[BEEF-vdW] ordered CsMg0.5Cd0.5As in P-4m2: electron band mass = 0.12 m_0
[DFT (LDA)] ordered CuIn0.5Al0.5Se2 in I-4, (001) biaxial strain, ε = +1.5%: strain energy E_s = 2.173 meV atom⁻¹, mean biaxial stress (tension positive) = 1.097 GPa
[DFT-PBEsol] ordered Na0.5Li0.5GaS2 in I-4: lowest ω_opt(Γ) (< 0 if imaginary) = 95.73 cm⁻¹, ε_∞ (isotropic average) = 4.827, directionally averaged long-wavelength refractive index = 2.197, linear birefringence (e-ray index minus o-ray index) = 0.034
[GFN1-xTB (tight binding)] AlB3N4 in P-43m, uniaxially strained by -3% along [111]: strain energy E_s = 10.95 meV atom⁻¹, axial stress under uniaxial loading (tensile positive) = -16.33 GPa
[MACE-MPA-0 (machine-learned potential)] ordered Ba0.25Ca0.75Si2 in R32: Hill shear modulus = 19.22 GPa, VRH Young's modulus = 52.26 GPa, maximum zone-centre vibrational frequency of the computational cell = 379.8 cm⁻¹, mixing enthalpy with respect to P4332 BaSi2 and P4332 CaSi2 = 8.243 meV atom⁻¹, Hill-averaged Poisson ratio = 0.359, polycrystalline P-wave velocity = 5.436 km/s
[DFT-r2SCAN] strontium thioaluminate in Cccm: lowest ω_opt(Γ) (< 0 if imaginary) = 59.74 cm⁻¹, Tr(κ_L)/3 at 300 K = 4.439 W/m-K, isotropic average of the lattice thermal conductivity tensor at 300 K in the absence of isotopic disorder = 4.474 W/m-K
[BLYP] Al2InBP4 in R3m (remark: doubtful: it includes the strain energy of another functional's geometry): ΔH_f = -0.34 eV atom⁻¹
[GW (G0W0 from HSE06)] ordered In0.5Al0.5P in P-4m2, (100) biaxial strain, ε = -3%: computed minimum vertical band gap = 1.940 eV; vs lab value: In0.5Al0.5P (alloy, F-43m): smallest direct gap = 2.61 eV (film, 6e+17 carriers per cm³, p-type cladding layer in laser structure, photoreflectance)
[DFT-r2SCAN] ordered W0.375Mo0.625 in P4mm: ρ = 13.61 g/cm³, mean nearest-neighbour distance = 2.732 Å, unit cell dimension a = 3.157 Å, c-axis length = 12.63 Å, avg. 1NN shell distance (W site) = 2.877 Å
[GFN1-xTB (tight binding)] ordered Ga0.75Al0.25Sb0.25As0.75 in P3m1: B_0 = 58 GPa
[DFT-PBEsol] ScSb2InO6 in R3: directionally averaged hole effective mass (harmonic mean) = 2.441 m_0, Hill shear modulus = 29.29 GPa, VRH Young's modulus = 71.54 GPa, elastic constant C11 = 126.1 GPa, elastic constant C12 = 56.84 GPa, elastic constant C13 = 2.16 GPa
[DFT-HSE06] ordered GaAs0.8Sb0.2 in Imm2: computed band gap = 0.91 eV
[DFT-HSE06] Cs3Sc2AlSb3H3 in R3: volume per atom = 32.3 Å³/atom
[PET-OMat-S (machine-learned potential)] CrVTa10 in C2/m: B_0 = 188 GPa
[DFT-PBEsol] Hg6S3SeTe2 in P3m1: lowest ω_opt(Γ) (< 0 if imaginary) = 14.77 cm⁻¹
[DFT-HSE06] MoSn2S2Se4 in P-3m1: magnetization M = 0.22 μ_B/atom